DFT results

rhombohedral aluminum carbide by mBJ -> hole mass (harmonic mean over directions) 0.782 m_e
Al2SnTe (space group I-42d), on the lattice of Al2SnSe by DFT-PBEsol -> hole mass (harmonic mean over directions) 0.222 m_e, shear modulus (Hill average) 22.50 GPa, Young's modulus (Hill average) 61.35 GPa, elastic constant C11 92.46 GPa, elastic constant C12 67.47 GPa
CsBrF6 (space group R-3m), +3% uniaxial strain along [0001], other dimensions held by DFT-r2SCAN (remark: doubtful) -> hole mass (harmonic mean over directions) 5.854 m_e
LaTaO4 (space group Pbca) by DFT-PBEsol -> hole mass (harmonic mean over directions) 0.919 m_e
CH₃Cl₃Sn (space group Pnma), strained +3.6% in shear between [001] and [010] by rVV10 (remark: doubtful) -> hole mass (harmonic mean over directions) 1.366 m_e
ordered PbS₀.₄Se₀.₂Te₀.₄ (space group I4mm), +3% (110) biaxial strain, out-of-plane dimension fixed by DFT-r2SCAN (remark: doubtful) -> hole mass (harmonic mean over directions) 0.411 m_e
ordered KAlS₁.₅Te₀.₅ (space group C2) by N12-SX (remark: doubtful) -> hole mass (harmonic mean over directions) 2.772 m_e
ordered LiIn₀.₅Al₀.₅S₀.₅Se₁.₅ (space group P1) by DFT-PBEsol -> hole mass (harmonic mean over directions) 0.600 m_e
CuInTe₂ (copper indium telluride) (space group Pm) by r2SCAN+D3(BJ) -> hole mass (harmonic mean over directions) 0.289 m_e; vs measured: CuInTe2 (chalcopyrite, I-42d): hole mass 0.158 m_e (split-off, optical)
C₂H₆Hg (space group P2₁/c), at 0.5 gigapascals by HSE06+D3 (remark: doubtful) -> hole mass (harmonic mean over directions) 2.478 m_e
ordered Li₂ScAlSe₁.₅S₂.₅ (space group P1) by DFT-PBEsol -> hole mass (harmonic mean over directions) 1.612 m_e
zinc gallium tin oxide (ZnGa₂SnO₆) (space group R3), +3% strain along [112̄0], no Poisson relaxation by DFT-PBEsol (remark: doubtful) -> hole mass (harmonic mean over directions) 1.927 m_e
Sr2NiWO6 (space group I4/m), +2% uniaxial strain along [001], other dimensions held by DFT-PBEsol (remark: doubtful) -> hole mass (harmonic mean over directions) 0.779 m_e
Nb₂SbO₇F (space group Cmmm) by mBJ (remark: doubtful) -> hole mass (harmonic mean over directions) 2.946 m_e
MgMoN2 (space group P63/mmc), +1% uniaxial strain along [11-20] by TASK -> hole mass (harmonic mean over directions) 0.388 m_e
Sn₂SiSe₃S (space group Cc) by DFT-r2SCAN -> hole mass (harmonic mean over directions) 0.788 m_e, energy relative to the Cm order with 56% unlike pairs -8.577 meV/atom
barium gallium selenide (BaGa₂Se₄) (space group Cccm), +2.25% (010) biaxial strain, out-of-plane dimension fixed by vdW-DF2 -> hole mass (harmonic mean over directions) 0.619 m_e, energy relative to the unstrained cell 6.252 meV/atom, mean in-plane stress, positive in tension 1.349 GPa
C₁₄H₁₂N₂O₄ (space group P1̄), at 1.5 gigapascals by GLLB-SC (remark: doubtful: the cell's symmetry or starting geometry may have kept it from a lower structure) -> hole mass (harmonic mean over directions) 2.924 m_e
PbZn7O8 (space group P3m1) by DFT-r2SCAN -> hole mass (harmonic mean over directions) 2.612 m_e
B₂SbAs (space group Cm) by r2SCAN-L -> hole mass (harmonic mean over directions) 0.292 m_e
ordered Ba₁.₅Ca₀.₅SnO₄ (space group P3̄m1) by HLE17 (remark: doubtful) -> hole mass (harmonic mean over directions) 2.785 m_e
potassium aluminum telluride (KAlTe₂) (space group P4₂/m), (001) biaxial strain, ε = +3% by DFT-PBEsol -> hole mass (harmonic mean over directions) 0.905 m_e, energy relative to the unstrained cell 2.095 meV/atom, mean in-plane stress, positive in tension 0.318 GPa
gallium aluminum arsenide (Ga₄Al₃As₇) (space group R3), at 4 gigapascals by LAK (remark: doubtful: the result may owe much to the strain of another method's geometry) -> hole mass (harmonic mean over directions) 0.230 m_e
ordered Cd₀.₂₅Mg₀.₇₅S₀.₆₂₅Te₀.₃₇₅ (space group P3m1), (0001) biaxial strain, ε = +0.5% by TASK -> hole mass (harmonic mean over directions) 0.422 m_e